According to PBEsol, Al₃PAsSb in Cm ((001)-plane biaxial strain: +1.5%) (remark: doubtful) has an ε_s of 12.
At the PET-OMat-S (machine-learned potential) level, Fe₃PtPdNi in Pmm2 shows a formation energy per atom of -0.1 eV atom⁻¹.
At the SevenNet-l3i5 (machine-learned potential) level, ScBi2FeO6 in R3 (+3% biaxial strain in the (0001) plane) shows a strain energy of 18.89 meV/atom and an average in-plane stress (tensile positive) of 7.233 GPa.
According to PBEsol, GaBN₂ in R3m (5 GPa) has a lowest zone-center optical phonon frequency (negative if imaginary) of 259.4 1/cm.
At the r2SCAN+rVV10 level, Ir₂Al₉ in P2₁/c (-2.4% [001] uniaxial strain) shows a DOS within ~0.4 eV of E_F of 0.199 states/eV per atom.
At the PET-OMAD-S (machine-learned potential) level, PbWS₄ in I4₁/a (remark: without LO-TO splitting) shows a highest optical phonon frequency at Γ of 462 1/cm.
At the PBEsol level, RhPtO4 in Cmmm (+1.5% uniaxial strain along [010]) (remark: doubtful: the average over energy may be far from the value at the Fermi level itself, and can even change the other way) shows a DOS within ~0.2 eV of E_F of 0.649 states/eV per atom.
According to rev-vdW-DF2, Ba₂ZrTiO₆ in Fm-3m (-0.5% [110] uniaxial strain) has an effective mass of electrons of 0.58 mₑ.